Simulation summary

Q: What does PBEsol give for Na$_2$Li$_2$ZrO$_4$ in C2/m, no. 12?
A: The calculated minimum direct energy gap is 3.478 eV.

Q: What does HSE06 give for ordered Sn$_{0.5}$Si$_{0.5}$O$_2$ in Cmmm, no. 65 (-3% biaxial strain in the (001) plane)?
A: The calculated minimum direct energy gap is 4.672 eV.

Q: What does HSE06 give for ZnTiN2 in I-42d?
A: The calculated minimum direct energy gap is 3.699 eV.

Task: estimate the PBEsol result for Ca$_2$MgSe$_3$ in P$\bar{3}$m1, no. 164 (on the lattice of Ca2MgS3).
Answer: calculated minimum direct energy gap 2.754 eV

Q: What does DD-r²SCANH give for AlAsO$_4$ (aluminum orthoarsenate) in I$\bar{4}$, no. 82 (+2% biaxial strain in the (001) plane)?
A: The calculated minimum direct energy gap is 9.394 eV.

Task: estimate the vdW-DF3-opt1 result for zinc-blende GaAs in F-43m (+2.25% shear strain between [110] and [001]).
Answer: calculated minimum direct energy gap 0.277 eV
As measured, unstrained GaAs (sphalerite, F-43m) has a band gap of 1.43 eV (at Γ).

Q: What does HSE06+D3 give for ZrTeHBr in R3m, no. 160 (on the lattice of ZrTeHI)?
A: The calculated minimum direct energy gap is 2.478 eV.

Q: What does HISS give for ordered Cd$_{0.2}$Mg$_{0.8}$S$_{0.2}$Se$_{0.8}$ in I$\bar{4}$m2, no. 119?
A: The calculated minimum direct energy gap is 3.477 eV.

Task: estimate the MVS result for Ba$_6$HfO$_8$ in Fm$\bar{3}$m, no. 225.
Answer: calculated minimum direct energy gap 3.068 eV

Task: estimate the HSE06 result for Mg$_2$BN$_2$I in C2/c, no. 15.
Answer: calculated minimum direct energy gap 4.617 eV

Q: What does GW (G0W0 from r²SCAN) give for GaAlInB$_2$N$_5$ in Cm, no. 8 (-2.4% biaxial strain in the (001) plane, other dimensions held)?
A: The calculated minimum direct energy gap is 3.497 eV.

Q: What does HSE06 give for SrBe$_2$PAs in I4mm, no. 107?
A: The calculated minimum direct energy gap is 1.410 eV.

Q: What does CAM-B3LYP give for ordered Cs$_{0.5}$K$_{0.5}$SbS$_{0.5}$Se$_{1.5}$ in P1, no. 1 (-0.75% biaxial strain in the (001) plane)?
A: The calculated minimum direct energy gap is 4.860 eV.

Q: What does HSE06 give for InVO4 in Cmcm (-0.8% uniaxial strain along [100])?
A: The calculated minimum direct energy gap is 4.731 eV.

Q: What does v2-sregTM give for Ba$_2$LaTaO$_6$ in C2/m, no. 12?
A: The calculated minimum direct energy gap is 3.843 eV.

Task: estimate the HSE06 result for marcasite FeTe2 in Pnnm (at 1.5 GPa).
Answer: calculated minimum direct energy gap 1.431 eV